Computed values

Crystal	System	Theory	Remark	Result
ZrO₂ in the tetragonal P42/nmc structure with Fe replacing 12.5% of the cations, charge-balanced by vacancies on 3.12% of the O sites	fully relaxed, single Zr₂₈Fe₄O₆₂ SQS	PBEsol	the same calculation in r2SCAN+rVV10 missed its lab check; the tetragonal cell is distorted, and is tetragonal only on average	mean strain-clamped static permittivity, electronic plus ionic 31.3; ε_min^S (static, smallest principal value) 26.5; intermediate principal clamped static permittivity ε^S 31.4; largest principal static dielectric constant at fixed strain 36.1
yttrium- and cerium-doped Pca2_1 ZrO₂ with the two dopants on 6.25% and 3.12% of the cation sites respectively and 1.56% of the O sites vacant for charge compensation	fully relaxed, single Zr₂₉Y₂CeO₆₃ SQS	r²SCAN+rVV10	-	mean strain-clamped static permittivity, electronic plus ionic 26.0; static relative permittivity ε_r along the long axis a at constant strain 21.8; κ along b (static, fixed strain) 26.9; ε_c at fixed strain (static, polar axis) 29.3
Pca2₁ Hf₀.₅Zr₀.₅O₂ with Sc on 3.12% and Ta on 3.12% of the cation sites	fully relaxed, single Hf₁₅Zr₁₅ScTaO₆₄ SQS	r²SCAN+rVV10	-	mean strain-clamped static permittivity, electronic plus ionic 23.1; static relative permittivity ε_r along the long axis a at constant strain 20.3; κ along b (static, fixed strain) 25.0; ε_c at fixed strain (static, polar axis) 24.0
polar orthorhombic HfO₂ doped with 6.25% Sc (cation-site basis) with both compensating (1.56%) and uncompensated (3.12%) vacancies on the O sites	fully relaxed, single Hf₃₀Sc₂O₆₁ SQS	r²SCAN	not checked against measurements	mean strain-clamped static permittivity, electronic plus ionic 21.7; one third of the trace of the optical dielectric tensor 5.03; static relative permittivity ε_r along the long axis a at constant strain 19.3; κ along b (static, fixed strain) 23.0; ε_c at fixed strain (static, polar axis) 22.9
polar orthorhombic (Pca21) ZrO₂ with Er on 6.25% of the cation sites and compensating vacancies on 1.56% of the O sites	(001) film, +2% biaxial strain, one Zr₃₀Er₂O₆₃ SQS	LDA	not checked against measurements	mean strain-clamped static permittivity, electronic plus ionic 26.6; out-of-plane static relative permittivity of the film, strain-clamped 28.0; one third of the trace of the optical dielectric tensor 5.41; static relative permittivity ε_r along the long axis a at constant strain 22.4; κ along b (static, fixed strain) 29.4; ε_c at fixed strain (static, polar axis) 28.0
polar orthorhombic (Pca21) HfO₂ with Ca on 9.38% of the cation sites and compensating vacancies on 4.69% of the O sites	fully relaxed, single Hf₂₉Ca₃O₆₁ SQS	r²SCAN	the polar phase is strongly distorted; a more distorted form of the stress-free polar phase is lower; linear only in small fields	mean strain-clamped static permittivity, electronic plus ionic 24.7; static relative permittivity ε_r along the long axis a at constant strain 20.3; κ along b (static, fixed strain) 23.9; ε_c at fixed strain (static, polar axis) 29.9
SrTiO₃ (perovskite, 4 f.u. cell, 1 Zr in place of Ti)	(111) film at 0% biaxial strain, space group P1, pseudocubic axes a ≤ b ≤ c, single domain at 0 K and fixed strain	LDA	the same calculation in r2SCAN+rVV10 missed its lab check; a very soft mode makes the permittivity uncertain normal to the film; for one orientation of the dopants; the cell is polar, so this may be a frozen ferroelectric's response; omits the quantum motion that keeps real SrTiO3 non-polar	average static dielectric constant 129; static dielectric constant perpendicular to the film 124; static relative permittivity along the a axis 178; static ε_r along b 153; total (ionic + electronic) dielectric constant in the c direction 56.5
P21/c monoclinic phase of ZrO₂ with Sr dopants at 3.12% of cation sites and charge-neutralizing O vacancies at 1.56% of sites	+2% biaxial strain relative to the polar phase's (111) plane, lowest-energy orientation for this phase, one Zr₃₁SrO₆₃ SQS cell	LDA	not checked against measurements	mean strain-clamped static permittivity, electronic plus ionic 20.7; clamped out-of-plane static dielectric constant, long axis tilted ~55° and 2-fold axis ~55° from the film normal, the normal lying within the obtuse angle 21.5; one third of the trace of the optical dielectric tensor 5.40; ε_min^S (static, smallest principal value) 17.9; intermediate principal clamped static permittivity ε^S 21.7; largest principal static dielectric constant at fixed strain 22.6
polar orthorhombic (Pca21) HfO₂ with Gd on 6.25% of the cation sites and compensating vacancies on 1.56% of the O sites	(001) film, -2% biaxial strain, one Hf₃₀Gd₂O₆₃ SQS	LDA	not checked against measurements	mean strain-clamped static permittivity, electronic plus ionic 20.4; out-of-plane static relative permittivity of the film, strain-clamped 21.8; one third of the trace of the optical dielectric tensor 5.13; static relative permittivity ε_r along the long axis a at constant strain 17.9; κ along b (static, fixed strain) 21.4; ε_c at fixed strain (static, polar axis) 21.8
P42/nmc tetragonal HfO₂ containing 12.5% silicon on the metal sites	fully relaxed, single Hf₂₈Si₄O₆₄ SQS	LDA	the same calculation in r2SCAN+rVV10 missed its lab check; the tetragonal cell is distorted, and is tetragonal only on average; the cell is held, and may deform if free	mean strain-clamped static permittivity, electronic plus ionic 27.6; ε_min^S (static, smallest principal value) 17.6; intermediate principal clamped static permittivity ε^S 29.3; largest principal static dielectric constant at fixed strain 35.9
perovskite-phase PbTiO₃	(001)-oriented film under -1% biaxial strain, space group P4mm, pseudocubic axes with a ≤ b, single domain, 0 K, constant strain	r²SCAN+rVV10 with PBEsol's Born charges and ε∞	this method missed its lab check; functionals disagree over twofold along one direction; functionals give different space groups; the cell is polar, so this may be a frozen ferroelectric's response	average static dielectric constant 283; static dielectric constant perpendicular to the film 29.8; static relative permittivity along the a axis 410; static ε_r along b 410; total (ionic + electronic) dielectric constant in the c direction 29.8
rutile TiO2	(100) film clamped to the lattice of RhO2, space group Pnn2, the ideal rutile cell's axes, single domain at 0 K and fixed strain	LDA	the same calculation in r2SCAN+rVV10 missed its lab check; the cell is polar, so this may be a frozen ferroelectric's response; undoped rutile TiO2 comes out much too soft	average static dielectric constant 122; static dielectric constant perpendicular to the film 138; static relative permittivity along the a axis 138; static ε_r along b 115; total (ionic + electronic) dielectric constant in the c direction 114
SrTiO₃ (perovskite, 4 f.u. cell, 1 Hf in place of Ti)	(001) film, -1% biaxial strain, space group P1, pseudocubic axes with a ≤ b, single domain, T = 0 K, constant strain	PBEsol	the same calculation in r2SCAN+rVV10 missed its lab check; functionals give different space groups; for one orientation of the dopants; the cell is polar, so this may be a frozen ferroelectric's response; omits the quantum motion that keeps real SrTiO3 non-polar	average static dielectric constant 281; static dielectric constant perpendicular to the film 44.9; static relative permittivity along the a axis 386; static ε_r along b 413; total (ionic + electronic) dielectric constant in the c direction 44.9
polar orthorhombic (Pca21) Hf0.5Zr0.5O2 with Ni on 6.25% of the cation sites and compensating vacancies on 3.12% of the O sites	stress-free, one quasi-random Hf15Zr15Ni2O62 cell	r²SCAN+rVV10	-	mean strain-clamped static permittivity, electronic plus ionic 22.9; static relative permittivity ε_r along the long axis a at constant strain 19.6; κ along b (static, fixed strain) 23.5; ε_c at fixed strain (static, polar axis) 25.5
Ce-doped monoclinic Hf₀.₅Zr₀.₅O₂ (P21/c) with 6.25% of cation sites substituted	+1% biaxial strain relative to the polar phase's (111) plane, lowest-energy orientation for this phase, one Hf₁₅Zr₁₅Ce₂O₆₄ SQS cell	LDA	not checked against measurements	mean strain-clamped static permittivity, electronic plus ionic 20.7; clamped out-of-plane static dielectric constant, long axis tilted ~55° and 2-fold axis ~55° from the film normal, the normal lying within the obtuse angle 21.7; one third of the trace of the optical dielectric tensor 5.50; ε_min^S (static, smallest principal value) 18.5; intermediate principal clamped static permittivity ε^S 21.0; largest principal static dielectric constant at fixed strain 22.6
BaTiO₃ (perovskite, 8 f.u. cell, 1 Ge in place of Ti)	R3m, fully optimized at zero pressure, pseudocubic axes ordered a ≤ b ≤ c, single-domain fixed-cell response at 0 K	r²SCAN+rVV10 with PBEsol's Born charges and ε∞	this method missed its lab check; the cell is polar, so this may be a frozen ferroelectric's response	average static dielectric constant 66.5; static relative permittivity along the a axis 66.5; static ε_r along b 66.5; total (ionic + electronic) dielectric constant in the c direction 66.5
carbon-doped ZrO₂ in the polar Pca2_1 phase, C on 3.12% of cation sites	fully relaxed, single Zr₃₁CO₆₄ SQS	LDA	-	mean strain-clamped static permittivity, electronic plus ionic 23.8; static relative permittivity ε_r along the long axis a at constant strain 20.8; κ along b (static, fixed strain) 24.9; ε_c at fixed strain (static, polar axis) 25.6
polar orthorhombic (Pca21) HfO₂	(101) film, biaxial in-plane strain of +1%	PBEsol	not checked against measurements	mean strain-clamped static permittivity, electronic plus ionic 23.2; out-of-plane static relative permittivity of the film, strain-clamped 21.1; one third of the trace of the optical dielectric tensor 5.13; static relative permittivity ε_r along the long axis a at constant strain 20.4; κ along b (static, fixed strain) 26.4; ε_c at fixed strain (static, polar axis) 22.9
rutile TiO2 with 1 Y for Ti and 1 P for Ti in 8 formula units	lowest arrangement found, stress-free, space group P1, the ideal rutile cell's axes a ≤ b, single domain at 0 K and fixed strain	LDA	the same calculation in r2SCAN+rVV10 missed its lab check; the cell is polar, so this may be a frozen ferroelectric's response; undoped rutile TiO2 comes out much too soft	average static dielectric constant 43.7; static relative permittivity along the a axis 42.6; static ε_r along b 49.0; total (ionic + electronic) dielectric constant in the c direction 39.6
perovskite-phase SrHfO₃	(001)-oriented film under -2% biaxial strain, space group P21/m, pseudocubic axes with a ≤ b, single domain, 0 K, constant strain	PBEsol	not checked against measurements	average static dielectric constant 28.2; static dielectric constant perpendicular to the film 35.3; static relative permittivity along the a axis 24.0; static ε_r along b 25.5; total (ionic + electronic) dielectric constant in the c direction 35.3
tetragonal (P42/nmc) ZrO2 with uncompensated vacancies on 6.25% of the O sites	stress-free, Zr32O60 cell	PBEsol	the same calculation in r2SCAN+rVV10 missed its lab check	mean strain-clamped static permittivity, electronic plus ionic 48.0; ε_min^S (static, smallest principal value) 20.8; intermediate principal clamped static permittivity ε^S 61.1; largest principal static dielectric constant at fixed strain 62.0
HfO₂ in the tetragonal P42/nmc structure with Ba replacing 3.12% of the cations, charge-balanced by vacancies on 1.56% of the O sites	-2% biaxial strain relative to the polar phase's (001) plane, lowest-energy orientation for this phase, one Hf₃₁BaO₆₃ SQS cell	PBEsol	the same calculation in r2SCAN+rVV10 missed its lab check; the tetragonal cell is distorted, and is tetragonal only on average	mean strain-clamped static permittivity, electronic plus ionic 31.4; out-of-plane static permittivity at fixed strain, fourfold axis in plane 29.3; ε_min^S (static, smallest principal value) 26.7; intermediate principal clamped static permittivity ε^S 28.4; largest principal static dielectric constant at fixed strain 39.0
lanthanum–gadolinium co-doped tetragonal Hf₀.₅Zr₀.₅O₂ (P42/nmc), on 3.12% and 3.12% of cation sites respectively, with 1.56% of O sites vacant as compensation	fully relaxed, single Hf₁₅Zr₁₅LaGdO₆₃ SQS	PBEsol	the same calculation in r2SCAN+rVV10 missed its lab check; the tetragonal cell is distorted, and is tetragonal only on average; the cell is held, and may deform if free; linear only in small fields	mean strain-clamped static permittivity, electronic plus ionic 36.6; ε_min^S (static, smallest principal value) 22.8; intermediate principal clamped static permittivity ε^S 39.7; largest principal static dielectric constant at fixed strain 47.4
polar orthorhombic (Pca21) Hf0.5Zr0.5O2 with W on 6.25% of the cation sites and compensating vacancies on 3.12% of the cation sites	stress-free, one quasi-random Zr15Hf14W2O64 cell	PBEsol	-	mean strain-clamped static permittivity, electronic plus ionic 25.2; static relative permittivity ε_r along the long axis a at constant strain 22.9; κ along b (static, fixed strain) 26.6; ε_c at fixed strain (static, polar axis) 26.2